Compound & System & Method & Remark & Result \\
\hline
p(2×2) asymmetric-dimer reconstruction of clean Si(100) & C atom (bonded to H and 2 C; one of 2 alike) of intact adsorbed benzotriazole, adsorbate coverage of 0.85 per nm² & r2SCAN ΔSCF on r2SCAN+rVV10 geometries & not checked against measurements & initial-state part of the C 1s shift (relative to C bonded to H and 2 C in gaseous benzotriazole, 1.38 and 1.39 Å from its heavy neighbours) 1.22 eV \\
C$_{2}$H$_{4}$(ads) on TiSi(210) (Si-term., b < c < a) & - & rev-vdW-DF2 & - & shortest bond from adsorbate C to surface Si 2.15 Å; shortest bond from adsorbate C to surface Ti 2.14 Å; shortest bond from adsorbate H to surface Ti 2.14 Å; longest C-H bond length within the adsorbate 1.13 Å; C-C bond length within the adsorbate 1.48 Å \\